DFT results

We ran r2SCAN with HSE06 band edges on carbon substituting for oxygen (C(O)) in CdSO4·H2O in P21/c (lattice site 4e (0.11, 0.74, 0.61), growth environment where the defect forms most readily) and found that its charge-state +2 formation energy (EF at the VB maximum) is -0.15 eV, its charge-state +1 formation energy (EF at the VB maximum) is 1.79 eV, its charge-state 0 formation energy (EF at the VB maximum) is 4.54 eV, its charge-state -1 formation energy (EF at the VB maximum) is 8.23 eV and its charge-state -2 formation energy (EF at the VB maximum) is 12.72 eV.